DFT results

hybrid DFT (HSE06) gives Fr4Mg2Se3S [Cm] a calculated smallest direct gap of 3.087 eV. vdW-DF-C09 predicts that TaMo3Se6Te2 [Cm] has a density of electronic states g(E) within roughly 0.4 eV on either side of the Fermi level of 0.337 states/eV per atom. HSE06+D3 gives RuO4 [C2/c] a shortest Ru–neighbor distance in the first coordination shell of 1.670 Å and a distance from Ru to its farthest first-shell neighbor of 1.670 Å. DFT (r2SCAN) predicts that NaAuC2 [P4/mmm] (under biaxial strain of +1% in the (001) plane) has a ΔE vs. the undeformed cell of 0.624 meV/atom and a mean biaxial stress (tension positive) of 0.543 GPa.